compound; case; method; remark; result
dissociation of adsorbed CH₃NC(CH₃)(O)NCH₃ into adsorbed N,N'-dimethylacetamidinate and O on Ni(111); Me-amd: N,N'-dimethylacetamidinate; harmonic transition-state theory on optB88-vdW//rev-vdW-DF2; the same calculation in rev-vdW-DF2 missed its lab check on barriers; "log10(k1/s⁻¹), forward step, T = 200 °C 9.7; log10(k1/s⁻¹), forward step, T = 300 °C 10.3; log10(k1/s⁻¹), forward step, T = 400 °C 10.8; lg(k_rev/s⁻¹) at 300 °C, site-normalised, unit coverages -2.5"
amorphous In-Ga-O with In:Ga = 1:2; "O atom (bonded to 2 In and 2 Ga; to 1 In and 2 Ga without the defect; 2.93 Å from the defect) at an O vacancy (charge +2; the missing O was bonded to 1 In and 2 Ga; nearest metals Ga at 1.8 Å, Ga at 2.2 Å, In at 2.7 Å, Ga at 3.5 Å and Ga at 3.5 Å)"; DFT (r2SCAN); "not checked against measurements; a learned potential made the glass; includes a lasting rearrangement of the glass; without the cell's charged background, about 0.2 eV higher per unit of positive charge; with the core hole its sign may differ"; "O 1s XPS binding energy shift (initial-state approximation) referenced to the mean of all O sites in the defect-free film 0.57 eV; initial-state O 1s core-level binding energy shift relative to the same atom in the defect-free structure -0.06 eV"
amorphous In-Ga-Zn oxide (In:Ga:Zn = 3:2:1); "O atom (bonded to 2 In and 1 Ga; 3.06 Å from the defect) at interstitial H (charge -1; as a hydroxyl; nearest metals Zn at 2.6 Å, Ga at 2.6 Å, In at 2.8 Å, Ga at 2.9 Å and Zn at 3.3 Å)"; DFT (r2SCAN); "not checked against measurements; a learned potential made the glass; metals trap two of the electrons, and in HSE06 such forms are almost never as stable as charge +1; includes a lasting rearrangement of the glass; without the cell's charged background, about 0.2 eV higher per unit of positive charge; with the core hole its sign may differ"; "O 1s XPS binding energy shift (initial-state approximation) referenced to the mean of all O sites in the defect-free film -0.55 eV; initial-state O 1s core-level binding energy shift relative to the same atom in the defect-free structure -0.21 eV"
MoO₂Cl₂ adsorbed on Cl-terminated Si(100)-(2×1) with one Cl per dimer atom; molecular adsorbate, areal density 0.85 nm⁻²; r²SCAN+rVV10; at best metastable, as a reacted form is lower in r2SCAN+rVV10; "shortest nonbonded Mo···Cl distance between adsorbate Mo and surface Cl 3.62 Å; largest Δr(Mo–O) upon adsorption 0.003 Å; largest Δr(Mo–Cl) upon adsorption 0.001 Å"
orthorhombic (oIII, Pca2_1) ZrO₂ with 4.69% of its oxygen sites left vacant without charge compensation; relaxed lattice, Zr₃₂O₆₁ simulation cell; r²SCAN+rVV10; -; "volume per cation 33.70 Å^3; avg. polar displacement of anions vs. ideal fluorite lattice sites 0.317 Å"
reaction Ru(Me-amd)2(CO)2* → Ru(Me-amd)2(CO)* + CO* on Ru(10-15); Me-amd: N,N'-dimethylacetamidinate; optB88-vdW//rev-vdW-DF2; this method puts whole depositions too far uphill; surface reaction energy ΔE, each adsorbate in its own cell -1.07 eV
amorphous Si3N4 with 4.3 NH2 and 4.3 NH per nm²; "RuO4 adsorbed on a full inhibitor layer of CF3COOH (bound by CF3COOH + NH2* → C2O2F3* + NH3; 3.4 per nm²), 1.16 nm² cell, gas at 10 Pa"; transition-state theory on rev-vdW-DF2//r²SCAN+rVV10; "not checked against measurements; one patch of a glass that a learned potential made; the slab has a lower form; with estimated vibrations"; log₁₀ of the equilibrium fractional surface coverage of the undissociated molecule at 250 °C, reactions excluded -8.4
an isolated pair of neutral Cl and V atoms; lowest electronic state found, relative to the separate atoms; scalar-relativistic r²SCAN; "not checked against measurements; r2SCAN's free V atom has a configuration that isn't the lowest in CCSD(T)"; "interatomic potential energy U(r) at r = 1.4 Å 10.48 eV; interatomic potential energy U(r) at r = 1.5 Å 5.246 eV; interatomic potential energy U(r) at r = 1.6 Å 1.548 eV; interatomic potential energy U(r) at r = 1.8 Å -2.548 eV; interatomic potential energy U(r) at r = 2 Å -4.117 eV"